Computed values

## ordered Mg0.25Hg0.75S (P-43m, #215), Ce_{Hg} center
r2SCAN+rVV10 with HSE06 band edges results
remark: further charges may be stable
unpaired-spin count for q = +2: 0.00
unpaired-spin count for q = +1: 1

## MoO3-II, W_{Mo} center
r2SCAN+rVV10 with HSE06 band edges results
unpaired-spin count for q = +3: 1
unpaired-spin count for q = +2: 0.00
unpaired-spin count for q = 0: 0.00